Computed values

When Cmcm YSi(010) on Fm-3m Co2MnSi(110) is calculated with r²SCAN+rVV10, the ideal work of separation (W_sep) is 2.37 J m⁻², the shortest nearest-neighbor distance across the interface is 2.62 Å and the V_CPD is -2.35 eV.

We ran r²SCAN+rVV10 on fcc Au(111) deposited on hexagonal PbI2(0001) (remark: this method failed a lab check: work of separation) and found that its ideal work of separation (W_sep) is 0.426 J m⁻².

When cubic Na2Se(111) deposited on cubic Mg2Sn(111) is calculated with r²SCAN+rVV10, the ideal work of separation (W_sep) is 0.876 J m⁻², the shortest nearest-neighbor distance across the interface is 2.69 Å and the interfacial dipole energy is -1.65 eV.

We ran r²SCAN+rVV10 on cubic BaF2(111) deposited on orthorhombic SiS2(100) and found that its ideal work of separation (W_sep) is 0.148 J m⁻², its shortest nearest-neighbor distance across the interface is 3.12 Å and its interfacial dipole energy is 0.127 eV.

When P21/c HfO2(11-1) on R-3m AgInO2(01-12) is calculated with r²SCAN+rVV10, the ideal work of separation (W_sep) is 1.55 J m⁻², the shortest nearest-neighbor distance across the interface is 2.16 Å and the interfacial dipole energy is 0.602 eV.

We ran r²SCAN+rVV10 on cubic ZnS(110) deposited on Ruddlesden-Popper Ba2ZrS4(001) and found that its ideal work of separation (W_sep) is 0.462 J m⁻², its shortest nearest-neighbor distance across the interface is 2.35 Å and its interfacial dipole energy is 1.54 eV.

We ran r²SCAN+rVV10 on hexagonal BeO(0001)A deposited on grossite CaAl4O7(100), coincidence cell 2 and found that its ideal work of separation (W_sep) is 1.94 J m⁻², its shortest nearest-neighbor distance across the interface is 1.58 Å and its interfacial dipole energy is 1.53 eV.

We ran r²SCAN+rVV10 on cubic AlP(110) deposited on monoclinic AlNbO4(20-1), coincidence cell 2 and found that its ideal work of separation (W_sep) is 0.587 J m⁻², its shortest nearest-neighbor distance across the interface is 1.84 Å and its interfacial dipole energy is 1.09 eV.

When cubic Na2Se(111) deposited on trigonal BaMg2Bi2(0001) is calculated with r²SCAN+rVV10, the ideal work of separation (W_sep) is 0.919 J m⁻², the shortest nearest-neighbor distance across the interface is 2.66 Å and the interfacial dipole energy is -1.49 eV.

We ran r²SCAN+rVV10 on cubic CoAl2O4(110) deposited on cubic InP(110) and found that its ideal work of separation (W_sep) is 1.17 J m⁻², its shortest nearest-neighbor distance across the interface is 2.15 Å and its interfacial dipole energy is 0.0401 eV.

We ran r²SCAN+rVV10 on cubic LiBr(100) deposited on tetragonal CuAlS2(110) and found that its ideal work of separation (W_sep) is 0.392 J m⁻², its shortest nearest-neighbor distance across the interface is 2.40 Å and its interfacial dipole energy is -1.23 eV.

We ran r²SCAN+rVV10 on the Ir(001)/Sc2Si2O7(111) interface (remark: this method failed a lab check: a work of adhesion's change between two substrates) and found that its separation work is 1.27 J m⁻², its work of adhesion W_ad (at most 2γ_metal) is 1.27 J m⁻² and its contact angle is 130 deg.

We ran r²SCAN+rVV10 on the V(110)/YTaO4(010) interface (remark: this method failed a lab check: a work of adhesion's change between two substrates) and found that its separation work is 2.06 J m⁻², its work of adhesion W_ad (at most 2γ_metal) is 2.06 J m⁻² and its contact angle is 107 deg.

When Fm-3m CdF2(110) on P42/mnm MgF2(110) is calculated with r²SCAN+rVV10, the ideal work of separation (W_sep) is 0.848 J m⁻², the shortest nearest-neighbor distance across the interface is 1.91 Å and the interfacial dipole energy is -1.62 eV.

We ran r²SCAN+rVV10 on Fm-3m ZrN(100) on F-43m GaN(100) (remark: this method failed a lab check: work of separation) and found that its ideal work of separation (W_sep) is 4.00 J m⁻².

When rhombohedral LaAlO3(11-20) deposited on tetragonal CuGaS2(110) is calculated with r²SCAN+rVV10, the ideal work of separation (W_sep) is 1.34 J m⁻², the shortest nearest-neighbor distance across the interface is 1.89 Å and the interfacial dipole energy is -1.33 eV.